PBEsol ΔSCF on r2SCAN+rVV10 geometries run on OH-terminated α-cristobalite SiO2(101) bearing 4.9 single Si–OH groups per square nanometer, C atom (in C10H26MoN3O; bonded to N and 3 C; one of 2 alike) of the adsorbed product of the step O-Mo(NtBu)2(NMe2)* + H2O → O-Mo(NtBu)(NHtBu)(NMe2)(OH)* (earlier: Mo(NtBu)2(NMe2)2 binds at O-H and loses NMe2 as HNMe2), surface coverage 0.61 nm⁻² (remark: not checked against measurements; the product may have lower forms) finished: core-level C 1s binding-energy shift (relative to C bonded to N and 3 C in gaseous Mo(NtBu)2(NMe2)2) = 0.65 eV
HSE06 ΔSCF on r2SCAN+rVV10 geometries run on HfO2(-111) (monoclinic, clean surface), C atom (in C9H21O3Ti; bonded to H, O and 2 C; one of 3 alike) of the adsorbed product of the step Ti(OiPr)4 → Ti(OiPr)3* + OiPr*, surface coverage 0.76 nm⁻² (remark: not checked against measurements; the product may have lower forms) finished: core-level C 1s binding-energy shift (relative to C bonded to H, O and 2 C in gaseous Ti(OiPr)4) = 0.02 eV
HSE06 ΔSCF on r2SCAN+rVV10 geometries run on amorphous Al2O3 surface with OH at an areal density of 7.2 nm⁻², C atom (in C16H41HfN4; bonded to 2 H, N and C; C-N 1.46 Å, C-C 1.53 Å; one of 7 alike) of reacted Hf(NEt2)4 (turned into C16H41HfN4 (with H from the slab, on O)), surface coverage 0.45 nm⁻² (remark: not checked against measurements; one small patch, and a learned potential made the glass; the surface is metastable, as it has a lower form; other products may be lower) finished: core-level C 1s binding-energy shift (relative to C bonded to 2 H, N and C in gaseous Hf(NEt2)4, a mean over 8 such atoms) = -0.32 eV